Calculated properties

Cu<sub>2</sub>LiBa [R3m, no. 160] / PBEsol / electrical resistivity at 300 K 63 micro-ohm cm
RuTi<sub>2</sub>Nb [P4/mmm, no. 123] / PBEsol / electrical resistivity at 300 K 27 micro-ohm cm